DFT (PBEsol) gives wurtzite AlN with Sr on 12.5% of the cation sites and Ge on 12.5% of the cation sites (stress-free, one quasi-random Al36Sr6Ge6N48 cell) (remark: not checked against measurements) an a lattice parameter of 3.218 angstrom and a c-axis lattice constant of 5.156 angstrom. r2SCAN on r2SCAN+rVV10 geometries predicts that a C atom (bonded to 3 H and N; one of 8 alike) of intact adsorbed Ti(NMe2)4 on amorphous Si3N4 slab terminated by NH2 (4.3 nm⁻²) and NH (4.3 nm⁻²) (coverage 0.86 per nm²) (remark: one small patch, and a learned potential made the glass; the surface is metastable, as it has a lower form; partly dissociated, with a bond stretched by over 18%; a bond of the surface opens) has a ground-state Bader charge of C of 0.36 e, a Bader charge of C with the core hole (hole charge included) of -0.76 e, a Bader electrons gained by the adsorbate upon core-hole creation (overestimates the charge transfer) of 0.09 and a max–min spread in initial-state C 1s chemical shifts among like atoms of 0.33 eV. LC-ωPBE-D3(BJ)/SMD//B3LYP-D4 predicts that Ge–H bond cleavage by F⁻ in the germanium cluster model Ge(GeH3)(OH)2–H in aqueous solution (3 further explicit waters, etchant at 1 mol/L, associative path) (remark: this method missed its lab check; the change with temperature is unreliable; ωB97M-V's barriers for Ge and SiGe are far above those from measured etch rates) has a log10 of the per-bond transition state theory rate in s⁻¹ at 80 °C in 1 M etchant of -11.7. non-spin-polarized r2SCAN+rVV10//rev-vdW-DF2 in VASP gives cyclo[CH(O)CH2CH2CHCHCH2CH2CH]* → cod* + O* on Ru(0001) (cod: 1,5-cyclooctadiene) (remark: the same calculation in rev-vdW-DF2 missed its lab check; these minima needn't be the lowest) an E_a (forward, from the last local minimum before the TS) of 0.440 eV and a barrier of the reverse reaction from the nearest minimum on the product side of the transition state of 1.567 eV.